{"formula": "Bi2WO7", "sg": "Fmm2", "xc": "r2SCAN+rVV10", "formation energy per atom [eV atom⁻¹]": -1.7}
{"formula": "Bi2CoSnO6", "sg": "Pc", "xc": "r2SCAN+U+rVV10", "formation energy per atom [eV atom⁻¹]": -1.5}